Calculated properties

When double perovskite Ba2ScNbO6 is calculated with r2SCAN, the D_calc is 6.04 g/cm³, the energy relative to the most stable decomposition products is -88 meV/atom and the crystal binding energy relative to isolated atoms is 6.58 eV per atom.
When tetragonal Y2NpS3 (space group I4/mmm, tetragonal) is calculated with r2SCAN, the formation energy from the elements is -2.20 eV per atom.
We ran r2SCAN on monoclinic V7W2Mo2(51-1) surface (space group C2/m, monoclinic) and found that its work function Φ is 4.75 eV.
We ran r2SCAN+rVV10 on triclinic ordered AuBr0.5Cl1.5 (space group P-1, triclinic) and found that its volume per atom is 25.7 Å3/atom.